DFT results

## amorphous InGaZnO$_4$, O atom (bonded to 3 Ga; 3.82 Å from the defect) at an O vacancy holding two H (charge +2; as one H on metal and a hydroxyl; the missing O was bonded to 2 In and 1 Zn; nearest metals In at 2.0 Å, In at 2.3 Å, Zn at 2.7 Å, Ga at 3.4 Å and Ga at 3.6 Å)
LAK on r2SCAN geometries results
remark: such values missed their lab check; a learned potential made the glass; the structure isn't a minimum in HSE06
NQCC C_Q for ¹⁷O: 4.58 MHz